Compound; Symmetry; Functional; Remark; Highest phonon wavenumber at q = 0 (without LO–TO splitting) [cm^-1]
cesium hexafluoroantimonate; R-3, no. 148; SevenNet-l3i5 (machine-learned potential); without LO-TO splitting; 607
Ta2S5; I4/mmm; PET-MAD-S 1.6 (machine-learned potential); without LO-TO splitting; 523
Nb6As5P; C2, no. 5; PBE; without LO-TO splitting; 346
InGa3Al2N6; Cm; MACE-MPA-0 (machine-learned potential); without LO-TO splitting; 730